compound; case; method; remark; quadrupole coupling C_Q of ⁷¹Ga [MHz]; field-gradient asymmetry η
amorphous InGaZnO4; "Ga atom (bonded to 4 O; 3.37 Å from the defect) at interstitial H (charge +1; as a hydroxyl; nearest metals Ga at 2.4 Å, Zn at 2.5 Å, In at 2.7 Å, Ga at 2.8 Å and In at 3.1 Å)"; r2SCAN meta-GGA; "such values missed their lab check; a learned potential made the glass"; 29.1; 0.59